Computed values

| Formula | Method | Result |
|---|---|---|
| Sb_Si at the a-Ti0.50Si0.50/Si contact (plane 2, site 2, 4 Si neighbours, sample 10) | HSE06 with spin–orbit coupling | segregation energy E_seg from the bulk -0.641 eV; electron injection barrier shift -0.327 eV |
| B hopping along Si¹⁺-Si¹⁺-CH2(for O) at a Si(110)/SiO2 interface, model A (entry 30: Si-Si 2.36 Å, Si-O-Si 143°) at -1.2% strain | r2SCAN (VASP, on a learned potential's structure, mesh: 2) | energy change ΔE of the diffusion jump 0.272 eV; E_mig 0.471 eV |
| O/Pt(1 ML)/Ru(0001) (30 L O2 dosed at 200 K) | kinetic Monte Carlo on the mean of r2SCAN and BEEF-vdW | O adatom coverage 0.00 ML |
| C_Si at the a-Ni0.50Si0.50/Si contact (plane 3, site 1, 4 Si neighbours, sample 3) | a tunnelling model on r2SCAN (VASP, relaxed) | log base 10 of the area-specific contact resistance in Ω cm² -8.79 |
| O2 on clean Ru(0001) under +8% strain | the mean of r2SCAN and BEEF-vdW | activation energy for O2 dissociation 0.00 eV; O2 dissociative adsorption energy E_ads -6.02 eV |
| a Σ5(310) grain boundary in Cu with S in hole 1 and S in hole 2 | PET-MAD (a learned potential) | GB segregation energy E_seg per defect -1.08 eV; grain boundary energy per unit area -0.771 J/m²; excess volume 1.89 Å |
| Σ = 13 (510) molybdenum grain boundary with S in place of the tightly packed Mo atom | r2SCAN | GB segregation energy E_seg per defect -2.12 eV; excess volume 0.725 Å; area-specific resistance 1.088 fΩ m² |
| substitutional Se on Si site 1 (1 Ge and 3 Si neighbors) in layer 4 of the a-Ti0.33(Si,Ge)0.67/Si0.5Ge0.5 interface (sample 4) | r2SCAN (VASP, unrelaxed) | segregation energy E_seg from the bulk -0.182 eV; electron injection barrier shift -0.414 eV |